Compound  Symmetry  Functional  Result
ScPd4Au4  I4/mmm  DFT-r2SCAN  states at the Fermi level per eV per atom of its element (Sc 3d) 0.34; states at the Fermi level per eV per atom of its element (Pd 4d) 0.29; states at the Fermi level per eV per atom of its element (Au 5d) 0.093
K3Pb2NpSe6  C2/m  DFT-HSE06  calculated band gap 0.0 eV